First-principles data

The (100) facet of BaAu₂Sn₂ in P4/nmm (thickness t = 9.5 Å) was studied in DFT (LDA), where its density of states within about 0.2 eV of the Fermi level equals 0.556 states/eV per atom.
Within rVV10, Hf₃S₅Te in P31m is found to have a volume of 24.8 Å³ per atom.